Calculations on Si: silicon with 1 As, 2 N and 1 H added, in charge state +1, structure 30e749 with PBEsol yield an energy change from the start of -0.24 eV. Calculations on HfO2: monoclinic HfO2 with 2 Ta added, and 2 Hf and 1 O removed, in charge state +2, structure e92844 with r²SCAN yield an energy change from the start of -0.34 eV.